- CsZnBr3 [P63/mmc]: PET-OMat-S (machine-learned potential) formation energy -1.38 eV per atom
- sodium titanium tin oxide (Na8TiSn3O12) [#5]: MACE-MPA-0 (machine-learned potential) bulk modulus 81 GPa
- intermetallic MnFe3 [#65]: TPSS density of states within about 0.4 eV of the Fermi level 1.028 states/eV per atom, spin polarisation near the Fermi level 40.50 %, largest spin moment on one atom 2.282 μB
- (11-20) wurtzite cadmium selenide surface [#186], 4.3 Å thin film: PBEsol electron affinity 3.74 eV [experiment: CdSe (P63mc): electron affinity = 4.95 eV (approximate value)]
- lead tin sulfide (PbSnS2), 2D slab: PBE mean in-plane Young's modulus of the sheet 49.52 N/m
- intermetallic Ir2AlGa [#123]: PBE density of states within about 0.4 eV of the Fermi level 0.283 states/eV per atom
- hafnium platinum silicide (HfPtSi2) [#31], (100)-oriented surface, 4.1 Å thin film: PBE mean distance to the nearest neighbour 2.508 Å, distance between the film's outermost nuclei 2.348 Å, shortest distance between two atoms 2.430 Å
- La2Pt3AuSn2Si2 [#5]: LDA density of states within about 0.4 eV of the Fermi level 0.467 states/eV per atom
- InSbSe3 [#160], 2D slab, layer count 1: LDA hole mass (harmonic mean over directions) 0.335 m_e
- (001) osmium diselenide surface [#205], 5.9 Å thin film: PBEsol electron affinity 4.59 eV
- Si2GeN4 [P21/m], neutral Si-on-Ge antisite, 42-atom cell: r2SCAN theoretical widest gap near the Fermi level 4.243 eV, theoretical gap between filled and empty levels 4.243 eV
- Sb4SeS5 [#11], substitutional P on the Se site, on 1 of 4 sublattice sites: PBEsol substitution energy 1.51 eV
- aluminum arsenide, slab model of the (10-10) surface, approximately 14 Å thick, with N on the outermost As sites: HSE06 electron affinity 3.51 eV
- BaTl2 [P63/mmc], (10-10) surface, 18.2 Å film: LDA work function 3.91 eV
- molybdenum platinum silicide (MoPt2Si3) [#26], substitutional Pd on the Pt site (5-fold site), doped with 25% palladium: PBEsol density of states within about 0.4 eV of the Fermi level 0.217 states/eV per atom
- (110) intermetallic IrCoNiCu surface [#25], 4.2 Å thin film: PBE net magnetic moment 0.77 μB per atom